## wurtzite aluminium nitride (P63mc), N–Ga complex (N_i–Ga_Al), charge +2, spin 1/2, about C1 symmetry, nucleus: Al with 4 N at 1.83 to 2.00 Å, 2.48 Å from the atom with the most spin
HSE results
²⁷Al C_Q: 21.6 MHz
asymmetry parameter of the electric-field-gradient (EFG) tensor: 0.02
site spin magnetisation (Voronoi-cell integration): 0.020 electrons
site-projected net spin of s character (PAW sphere): 0.003 electrons
local p-channel spin population (PAW-sphere projection): 0.008 electrons
atomic d spin population ρ_d (PAW sphere): 0.006 electrons